First-principles data

| Formula | Space group | Case | Theory | Remark | Result |
|---|---|---|---|---|---|
| alpha-Si3N4 | P31c | Ga on Si's site, on the 6c site with 4 N neighbours at a mean 1.73 Å | DFT-r2SCAN | this charge state isn't settled | Ga–N nearest-neighbour bond length for charge -3 1.85 Å; gallium displacement from the lattice site in the -3 charge state 0.05 Å |
| YAl3N4 | #8 | gallium dopant on an yttrium site (GaY), ordered alloy | DFT-HSE06 | - | Ga–N nearest-neighbour bond length for charge +2 1.87 Å; gallium displacement from the lattice site in the +2 charge state 0.43 Å; Ga–N nearest-neighbour bond length for charge +1 1.93 Å; gallium displacement from the lattice site in the +1 charge state 0.17 Å; Ga–N nearest-neighbour bond length for charge 0 1.92 Å; gallium displacement from the lattice site in the 0 charge state 0.05 Å |
| Al7BN8 | #8 | gallium dopant on a boron site (GaB), ordered alloy | DFT-r2SCAN | this charge state isn't settled | Ga–N nearest-neighbour bond length for charge -2 1.93 Å; gallium displacement from the lattice site in the -2 charge state 0.06 Å |
| ordered Sc0.125Al0.875N | #8 | gallium dopant on a scandium site (GaSc), ordered alloy | DFT-r2SCAN | - | Ga–N nearest-neighbour bond length for charge 0 1.92 Å; gallium displacement from the lattice site in the 0 charge state 0.05 Å |